First-principles data

r2SCAN predicts that amorphous Al40.5Y36Si23.5 oxide (remark: a learned potential made the glass) has a calculated bandgap with tail states of 4.40 eV.